{"compound": "N vacancy with 2 H atoms added near the interface between Al2O3 and GaN(0001)", "system": "1.5 Å into the GaN from its (0001) gallium-face interface with Al2O3 (interface 1)", "method": "HISS", "remark": "one site in one model; an unsure charge correction; not checked against measurements", "binding energy of 2 H relative to free atoms (positive = bound), in charge state -3 before and after [eV]": 4.73}
{"compound": "an N vacancy with added 2 H near the interface of Si3N4 on the polar faces of GaN", "system": "5.1 Å into the amorphous Si3N4 from interface 1, the Ga face, (0001), of GaN against Si3N4", "method": "HISS", "remark": "one site in one model; includes a wider rearrangement of the stack; the passivant doesn't stay bonded at the defect; not checked against measurements", "binding energy of 2 H relative to free atoms (positive = bound), in charge state +1 before and after [eV]": 5.42, "binding energy w.r.t. 2 gas-phase H atoms (positive when bound), mid-gap Fermi level of GaN [eV]": 5.68, "energy gained on binding 2 isolated hydrogen atoms, Fermi level at the CBM of GaN [eV]": 3.74}
{"compound": "O vacancy with added 2 H near the interface of SiO2 on the polar faces of 4H-SiC", "system": "depth 3.1 Å in a-SiO2 from interface 1, on Si-face 4H-SiC (0001)", "method": "HSE", "remark": "one site in one model; its depth differs with its charge; not checked against measurements", "binding energy of 2 H relative to free atoms (positive = bound), in charge state 0 before and after [eV]": 5.90, "binding energy (positive if bound) relative to 2 free H atoms (Fermi level at mid-gap of 4H-SiC) [eV]": 5.90, "binding energy (positive if bound) relative to 2 free H atoms (Fermi level at the CBM of 4H-SiC) [eV]": 5.90}
{"compound": "O-vacancy–2H complex near the interface of an Al2O3 overlayer on Ge(001)", "system": "0.4 Å deep in a-Al2O3 from interface 1 (top (001) surface of Ge)", "method": "HSE", "remark": "one site in one model; includes a wider rearrangement of the stack; the carrier is trapped on other atoms nearby; its rebonding leaves an atom further out short of a bond; not checked against measurements", "binding energy of 2 H relative to free atoms (positive = bound), in charge state -1 before and after [eV]": 4.73, "binding energy of 2 H relative to free atoms (positive = bound), in charge state -2 before and after [eV]": 4.48}
{"compound": "an O vacancy with added 2 H near the interface of amorphous SiO2 on β-Ga2O3(-201)", "system": "1.0 Å into the β-Ga2O3 from interface 1", "method": "HISS", "remark": "one site in one model; not checked against measurements", "binding energy of 2 H relative to free atoms (positive = bound), in charge state +1 before and after [eV]": 5.88, "binding energy of 2 H relative to free atoms (positive = bound), in charge state 0 before and after [eV]": 4.86, "binding energy (positive if bound) relative to 2 free H atoms (Fermi level at the CBM of β-Ga2O3) [eV]": 4.86}
{"compound": "V_O–2H complex near the a-Al2O3/β-Ga2O3(-201) interface", "system": "3.1 Å into the a-Al2O3 from interface 1", "method": "HSE", "remark": "one site in one model; a lower structure may be missing; the passivant doesn't stay bonded at the defect; its depth differs with its charge; not checked against measurements", "binding energy (positive if bound) relative to 2 free H atoms (Fermi level at the VBM of β-Ga2O3) [eV]": 10.80, "binding energy (positive if bound) relative to 2 free H atoms (Fermi level at mid-gap of β-Ga2O3) [eV]": 6.61}